Crystal; Symmetry; System; Method; Remark; Result
Sr2ScRuO6; R-3; neutral O vacancy, 30-atom cell; r²SCAN; not the ground state; "total magnetization of the cell 7 μB; highest spin moment of any atom 1.540 μB"
monoclinic lanthanum niobate; -; Ru substitutional on Nb, with 12.5% ruthenium; r²SCAN+rVV10; -; "total magnetization of the cell 1 μB; highest spin moment of any atom 0.543 μB"
kesterite CZTSe; I-4; W substitutional on Sn, 1 out of 5; GGA-PBEsol; -; "total magnetization of the cell 1.926 μB; highest spin moment of any atom 1.027 μB"
ilmenite-type zinc metatitanate; -; Ir substitutional on Zn, 1 out of 14; r²SCAN; -; "total magnetization of the cell 1 μB; highest spin moment of any atom 0.114 μB"
zircon-type lutetium orthovanadate; -; Pd substitutional on vanadium, 1 out of 6; optB88-vdW; -; "total magnetization of the cell 1 μB; highest spin moment of any atom 0.370 μB"
Ba5Nb4O15; P-3m1; Ni substituting for Nb (3-fold site), 1 in 4; r²SCAN; -; "total magnetization of the cell 1 μB; highest spin moment of any atom 0.323 μB"
YI3; -; neutral Y vacancy in a sheet, 32-atom cell; LDA; doubtful; "total magnetization of the cell 0.479 μB; highest spin moment of any atom 0.127 μB"
Y3O4Cl; Cmcm; N substitutional on O (site 1 of 3), 1 out of 16; LDA; -; "total magnetization of the cell 1 μB; highest spin moment of any atom 0.910 μB"
BiInO4; P2/c; neutral antisite In on the Bi sublattice, 24-atom simulation cell; AM05; -; "total magnetization of the cell 2 μB; highest spin moment of any atom 0.503 μB"
NiCN2 (nickel carbodiimide); Cmcm; O substitutional on N, 1 out of 16; GGA-PBEsol; doubtful; "total magnetization of the cell 0.003 μB; highest spin moment of any atom 1.130 μB"
ZnSnS2; -; In substitutional on Zn in a sheet, 1 out of 8; r²SCAN+D3(BJ)-ATM; -; "total magnetization of the cell 1 μB; highest spin moment of any atom 0.134 μB"
Sr2FeNbO6 (strontium iron niobate); P21/c; neutral vacancy on the O sublattice (site 3 of 3), 40-atom simulation cell; r²SCAN; not the ground state; "total magnetization of the cell 18 μB; highest spin moment of any atom 3.960 μB"
triclinic bismuth tantalate; -; Pt substitutional on Bi (site 2 of 2), 1 out of 4; TASK; -; "total magnetization of the cell 0.991 μB; highest spin moment of any atom 0.551 μB"
double perovskite WCoCa2O6; -; neutral vacancy on the W sublattice, 40-atom simulation cell; LDA+U; -; "total magnetization of the cell 14 μB; highest spin moment of any atom 3.031 μB"
Ga4BNP4; R3m; Pb substitutional on Ga (site 4 of 4), 1 out of 12; rev-vdW-DF2; doubtful: the moment doesn't fit the electron count, so bands are partly filled on this k-mesh; "total magnetization of the cell 0.755 μB; highest spin moment of any atom 0.115 μB"
Cu2PtC6N8H6; P-3m1; neutral vacancy on the H sublattice, 69-atom simulation cell; r²SCAN+D3(BJ); -; "total magnetization of the cell 1 μB; highest spin moment of any atom 0.417 μB"
Sn3ZrS8; P-3m1; P substitutional on S (site 4 of 4), 1 out of 24; rev-vdW-DF2; -; "total magnetization of the cell 1 μB; highest spin moment of any atom 0.231 μB"
Ba2ZrTiO6; Fm-3m; Sc substituting for Zr, 1 in 4; GGA-PBEsol; doubtful; "total magnetization of the cell 0.293 μB; highest spin moment of any atom 0.026 μB"
hcp Ni; P63/mmc; Au substituting for Ni, 1 in 36; r²SCAN+rVV10; doubtful; total magnetization of the cell 23.42 μB
chalcopyrite copper aluminum diselenide; -; Ni substitutional on Cu, with 10% nickel; LDA; -; "total magnetization of the cell 1 μB; highest spin moment of any atom 0.797 μB"
InNaRb2I4; P2/m; Zn substitutional on In, 1 out of 4; r²SCAN+D4; -; "total magnetization of the cell 1 μB; highest spin moment of any atom 0.553 μB"
CoBiAsO5; P-1; neutral Co-on-As antisite, 32-atom cell; GGA-PBEsol; doubtful: the moment doesn't fit the electron count, so bands are partly filled on this k-mesh; "total magnetization of the cell 15.89 μB; highest spin moment of any atom 2.640 μB"
stibnite antimony sulfide; -; W substitutional on Sb (5-fold site), 1 out of 16; r²SCAN+rVV10; -; total magnetization of the cell 3 μB
Zn4P6N12O; I-43m; Ga substitutional on Zn, 1 out of 8; GAM; -; "total magnetization of the cell 0.999 μB; highest spin moment of any atom 0.346 μB"